DFT results

compound; system; theory; remark; result
regular Si atom (as a self-trapping site) near the interface of HfO2/SiO2 on Si0.75Ge0.25(001) strained to Si; 2.4 Å into the amorphous SiO2 from interface 4, the lower (001) face of Si0.75Ge0.25 against SiO2, at a site bonded to 4 O, Fermi level at the VBM of Si0.75Ge0.25; HSE06; "one site in one model; not checked against measurements"; formation energy from the neutral site as built (charge 0) 0.00 eV
a regular O atom (as a self-trapping site) near the interface of amorphous HfO2 on amorphous SiO2; 4.6 Å into the amorphous HfO2 from interface 2, at a site bonded to 2 Hf, Fermi level at the VBM of amorphous HfO2; HSE06; "one site in one model; the defect moves or rebonds away from this site; not converged with the cell's size; not checked against measurements"; "formation energy from the neutral site as built (charge +3) -2.67 eV; formation energy from the neutral site as built (charge +2) -1.75 eV"